1. Hg₄Zn₂Se₂STe₃ (Pm): LDA (remark: doubtful: it includes the strain energy of another functional's geometry) ΔH_mix relative to Hg₄Zn₂Se₃Te₃ (Pm) and Hg₄Zn₂S₃Te₃ (Pm) -0.256 meV atom⁻¹